Simulation summary

According to HSE06, a neutral Rh-on-Ga antisite (5-fold site) in La2Rh4Ga3Al (P-4m2) (30-atom cell, from the pure elements) (remark: doubtful: it includes the strain energy of another functional's geometry) has a formation energy of 1.67 eV.